DFT results

Ru₂Si [Pnma], single Si self-diffusion hop by the vacancy mechanism, jump distance 3.25 Å, fractional displacement (0.4, -0.5, 0.2); r²SCAN + a wind-force scattering model (remark: this method missed its lab check; its sign is often wrong in transition metals); electron-wind coefficient K, the wind's effective charge times the resistivity (negative if pushed along the electron flow) (current along the jump) 151 μΩ cm; electron-wind coefficient K, the wind's effective charge times the resistivity (negative if pushed along the electron flow) (current along a) 154 μΩ cm; electron-wind coefficient K, the wind's effective charge times the resistivity (negative if pushed along the electron flow) (current along b) 106 μΩ cm; electron-wind coefficient K, the wind's effective charge times the resistivity (negative if pushed along the electron flow) (current along c) 231 μΩ cm
GaP, H-for-P substitution; DFT-r2SCAN; unpaired electrons (charge +2) 0.0; unpaired electrons (charge 0) 0.0; unpaired electrons (charge -1) 1; unpaired electrons (charge -2) 0.0; local moment on the H atom (charge -1, in its PAW sphere) -0.01 μB
first transition state in the aqueous cleavage of the Sb-O bond of Sb(OH)2-OSb(OH)2 (a cluster model of the native oxide of a III-V compound of Sb) by HCl, 3 further explicit waters, etchant at 1 mol/L, its parts already together, associative path; at this point: Sb-Cl forms and H transfer; B3LYP-D4/C-PCM; Sb-O distance (bond to the leaving group) 2.073 Å; magnitude of the imaginary frequency 680 cm-1; Sb-Cl distance (forming bond) 3.061 Å; angle between the forming bond and the bond to the leaving group 91 degrees
non-polar orthorhombic (Pbcn) HfO2 with Al on 12.5% of the cation sites and compensating vacancies on 3.12% of the O sites, with the dopants filling adjacent cation planes in turn, normal to the polar phase's c axis, variable-cell relaxation to zero stress, Hf₂₈Al₄O₆₂ supercell; r²SCAN+rVV10 (remark: not checked against measurements); energy relative to the polar Pca21 phase 44.3 meV per formula unit
clean TiN(100), reaction Ru(EtCp)2 → C14H17Ru* + H* (by C-H scission, on the surface's metal atoms; Ru(EtCp)2 = bis(ethylcyclopentadienyl)ruthenium) at a full inhibitor layer of hexamethyldisilazane (bound by SiMe3(NHSiMe3) → Si2C6H18N* + ½ H2; 1.7 per nm²), less one molecule per cell,, 1.78 nm² supercell, gas pressure 10 Pa; transition-state theory on r²SCAN+rVV10 (remark: not checked against measurements; from a constrained structure, not a true saddle; its electronic state is in doubt; other bonds change too; with estimated vibrations); log10 of the reverse rate constant in s⁻¹ (250 °C) 12.2
am-In₂O₃, H atom (neighbours In at 1.75 Å (which has 5 O), In at 2.26 Å (5 O); nearest O at 2.33 and 2.45 Å) at interstitial H (charge -1; as H on metal; nearest metals In at 1.8 Å, In at 2.3 Å, In at 2.5 Å, In at 2.5 Å and In at 3.2 Å); DFT-r2SCAN (remark: such values missed their lab check, which had only other elements; a learned potential made the glass; usually not the lowest form at this charge); quadrupole coupling C_Q of ²H 0.060 MHz; field-gradient asymmetry η 0.02
GaAl₇N₈ [Cm], W-for-Ga substitution, alloy with ordered site occupancies; DFT-HSE06 (remark: spin-orbit coupling matters here, and is left out; less sure for a partly filled d or f shell; the host's gap may be too narrow); transition level above valence band (+3/+2) 1.61 eV; transition level below conduction band (+3/+2) 3.62 eV; transition level above valence band (+2/+1) 2.20 eV; transition level below conduction band (+2/+1) 3.03 eV; transition level above valence band (+1/0) 3.99 eV; transition level below conduction band (+1/0) 1.24 eV
Zr(NMe2)4 adsorbed on fluorinated monoclinic HfO2(001), with 7.6 bridging F per nm², coverage 0.95 per nm², intact; RPBE-D3//r²SCAN+rVV10 (remark: not checked against measurements; one of several forms of this termination; the surface is metastable, as it has a lower form); adsorption energy (negative if bound) -2.65 eV
clean W(110), MoO2Cl2 adsorbed on a full inhibitor layer of 3-hexyne (bound by hexyne → C6H9* + ½ H2; 3.4 per nm²), supercell area of 1.48 nm²; r²SCAN+rVV10 (remark: not checked against measurements); molecular adsorption energy (negative if bound) -0.61 eV
surface reaction Rh(cyclo[C(CH₂)CHCHCHCH])(chd)(ads) → Rh(chd)(ads) + cyclo[C(CH₂)CHCHCHCH](ads) on Rh(211), chd: 1,3-cyclohexadiene; harmonic transition-state theory on r²SCAN+rVV10//rev-vdW-DF2 (remark: the same calculation in rev-vdW-DF2 missed its lab check on barriers; a bond is so stretched that an adsorbate may be little more than its pieces; no saddle, as the path falls straight to the products; the slab's lower magnetic state isn't used); log10 of the forward rate constant in s⁻¹ (200 °C) 10.8; log10 of the forward rate constant in s⁻¹ (300 °C) 11.2; log10 of the forward rate constant in s⁻¹ (400 °C) 11.4
an O vacancy near the interface of orthorhombic Hf0.5Zr0.5O2(100) on amorphous SiO2, 3.3 Å into the amorphous SiO2 from interface 2, at a site bonded to 2 Si; TASK (remark: one site in one model; the same calculation in HSE06 missed its lab check); effective correlation energy U (charge +1) -1.06 eV
the reaction AlCl3* → AlCl2* + Cl* on Cu(111); harmonic transition-state theory on r²SCAN+rVV10//rev-vdW-DF2 (remark: the same calculation in rev-vdW-DF2 missed its lab check on barriers); log10 of the forward rate constant in s⁻¹ (200 °C) 10.6; log10 of the forward rate constant in s⁻¹ (300 °C) 10.9; log10 of the forward rate constant in s⁻¹ (400 °C) 11.2; log10 of the backward rate constant in s⁻¹ (300 °C, per site at unit coverages) 11.4; log10 of the reaction probability per collision from the gas (300 °C) 0.0
non-crystalline In-Ga oxide of metal composition In:Ga = 1:1, O atom (neighbours Ga at 1.88 Å (which has 5 O), Ga at 2.02 Å (5 O), In at 2.20 Å (6 O), In at 2.23 Å (5 O)), pristine, quenched model 2, 1 eV broadening, energies calibrated against the measured ZnO peak; LAK with a full core hole on r²SCAN geometries (remark: not checked against measurements; a learned potential made the glass); peak cross-section of the O K-edge absorption (1st of 3 peaks) 1.13 Mb; peak cross-section of the O K-edge absorption (2nd of 3 peaks) 0.98 Mb; peak cross-section of the O K-edge absorption (3rd of 3 peaks) 0.80 Mb
polar dissociation of an isolated ReOCl₂ molecule to ReCl₂⁺ and O⁻ by electron impact; r²SCAN-D4//ωB97X-D3(BJ) (remark: not checked against measurements); thermochemical threshold energy at 0 K 13.96 eV
WO3 [P21/c], interstitial Ti; DFT-r2SCAN; distance from the Ti atom to its nearest neighbour, O (charge +4) 1.93 Å
LaNi2Si [R-3m]; DFT-PBEsol (remark: not checked against measurements); electron-phonon coupling constant λ 0.428; transport electron-phonon coupling constant λ_tr (along a) 0.422; transport electron-phonon coupling constant λ_tr (along c) 0.513; logarithmic average phonon energy ω_log 14.0 meV
the gas-phase dissociation TiCp(OMe) → TiCp + OCH3; B2GP-PLYP-D3(BJ)//ωB97X-D3(BJ) (remark: not checked against measurements; a ground state's spin is unsure); bond dissociation energy at 0 K 5.09 eV
Langmuir–Hinshelwood step N(CH₃)₂* + H₂O* → HN(CH₃)₂* + OH* on Mo(111); harmonic transition-state theory on optB88-vdW//rev-vdW-DF2 (remark: the same calculation in rev-vdW-DF2 missed its lab check on barriers); log10 of the forward rate constant in s⁻¹ (200 °C, per site at unit coverages) 9.6; log10 of the forward rate constant in s⁻¹ (300 °C, per site at unit coverages) 9.9; log10 of the forward rate constant in s⁻¹ (400 °C, per site at unit coverages) 10.2; log10 of the backward rate constant in s⁻¹ (300 °C, per site at unit coverages) 6.3
YGaI [P-3m1], r2SCAN structure; DFT-r2SCAN (remark: without dispersion, so weakly bound layers or chains may lie too far apart); product ρλ of resistivity and mean free path (constant mean free path, along a) 83.3 ×10⁻¹⁶ Ω m²; product ρλ of resistivity and mean free path (constant mean free path, along c) 281 ×10⁻¹⁶ Ω m²; product ρλ of resistivity and mean free path (constant mean free path, from the conductivity's mean over directions) 109 ×10⁻¹⁶ Ω m²
zinc-blende BP [F-43m], Cr on B's site, neutral, 3 unpaired electrons; DFT-r2SCAN (remark: rough, as its electronic state depends on the k-points); on-site force constant of Cr (softest direction) 15.8 eV/Å²; on-site force constant of Cr (intermediate direction) 15.8 eV/Å²; on-site force constant of Cr (stiffest direction) 24.2 eV/Å²
silanol-terminated SiO₂ (α-cristobalite, (101) face) with 4.9 single ≡Si–OH sites per nm², C atom (in C6H18N3Sn; bonded to 3 H and N; one of 6 alike) of the adsorbed product of the step O-H* + Sn(NMe2)4 → O-Sn(NMe2)3* + HNMe2, at a coverage of 0.61/nm²; HSE06 ΔSCF on r²SCAN+rVV10 geometries (remark: not checked against measurements; the product may have lower forms); core-level C 1s binding-energy shift (relative to C bonded to 3 H and N in gaseous Sn(NMe2)4) 0.46 eV
Ru [P6₃/mmc], vacancy-mediated jump of one Ni solute atom into an adjacent vacant Ru site, jump distance 2.7 Å, fractional displacement (1, 1, 0); DFT-PBEsol (remark: not checked against measurements); energy barrier 1.59 eV
intermediate in the aqueous cleavage of the Si-N bond of Si(OH)3-NHSiH3 (a cluster model of silicon nitride) by two HF, 3 further explicit waters, etchant at 1 mol/L, its parts already together, associative path; at this point: adduct; B3LYP-D4/C-PCM; Si-N distance (bond to the leaving group) 1.989 Å; Si-F distance (new bond) 1.700 Å; angle between the new bond and the bond to the leaving group 177 degrees
reaction NbH2Cp2* → NbH2(Cp)* + (Cp)* on Si-terminated NbSi2(10-12); harmonic transition-state theory on RPBE//rev-vdW-DF2 (remark: the surface itself rearranges; a much lower path may exist; the saddle is mainly another motion than the bond's breaking); log10 of the backward rate constant in s⁻¹ (300 °C, per site at unit coverages) -12.0
anion dissociation (Co(O)H⁻ → CoH⁻ + O, gas phase); ωB97M-V//ωB97X-D3(BJ) (remark: not checked against measurements; unsure, as CCSD(T) disagrees; a ground state's spin is unsure); dissociation energy at 0 K 5.56 eV
gas-phase reaction LaF3 + H2O → LaF2(OH) + HF; r²SCAN-D4//PBE0-D3(BJ) (remark: not checked against measurements); reaction enthalpy at 298 K 65.3 kJ/mol
otherwise clean silicon (001) surface with (2×1) terraces separated by rebonded SB steps, reaction H* + H* → H2(g) (recombinative desorption) at two neighbouring rebonded atoms at a step's foot (Si-H and Ge-H), surface supercell of 4.73 nm²; r²SCAN+rVV10 (remark: the steps were kept buckled, though a level form with spins is lower in some methods); H-H distance at the transition state (a bond that the reaction forms) 0.84 Å; Si-H distance at the transition state (a bond that the reaction breaks) 2.08 Å; Ge-H distance at the transition state (a bond that the reaction breaks) 2.16 Å; lower bound on the transition state's imaginary frequency 77 cm-1
O vacancy in amorphous In–Ga–Zn–O with a cation ratio In:Ga:Zn of 4:1:1, sample #5 (174 atoms), Fermi level at the CBM, relative to ½O₂; DD-PBE0 (remark: a learned potential made the glass; not checked against measurements); formation energy at the most stable site (charge 0) 2.61 eV
Zr₂CS MAX phase, r2SCAN-relaxed structure; DFT-PBEsol; product ρλ of resistivity and mean free path (constant mean free path, along a) 25.2 ×10⁻¹⁶ Ω m²; product ρλ of resistivity and mean free path (constant mean free path, along c) 46.7 ×10⁻¹⁶ Ω m²; product ρλ of resistivity and mean free path (constant mean free path, from the conductivity's mean over directions) 29.7 ×10⁻¹⁶ Ω m²
B-Nb₂O₅, C-for-O substitution, 8f Wyckoff site, 2 Nb neighbours, mean distance 1.94 Å; DFT-r2SCAN (remark: a lower state may be missing); unpaired electrons (charge +6) 0.0; unpaired electrons (charge -2) 0.0
CHOH* → CH* + OH* on the N-terminated ε-TaN(101̄1) surface; r²SCAN+rVV10//rev-vdW-DF2 (remark: the same calculation in rev-vdW-DF2 missed its lab check); activation barrier from the adsorbed reactant 0.02 eV
an isolated pair of neutral Rh and Te atoms, lowest electronic state found, spin-unrestricted; scalar-relativistic Hartree-Fock (remark: unlike r2SCAN's); net number of unpaired spins (0.35 Å apart) 5; net number of unpaired spins (0.45 Å apart) 3; net number of unpaired spins (1.5 Å apart) 3; net number of unpaired spins (1.6 Å apart) 3; net number of unpaired spins (1.8 Å apart) 3